DFT results

compound, space group, theory, density ρ [g/cc], formation energy with respect to competing phases [meV per atom], atomisation energy per atom [eV per atom], density of states at the Fermi energy [per eV per atom]
TiW8Bi, "P4/nmm, no. 129", r2SCAN, 16.50, 44, 7.09, 0.57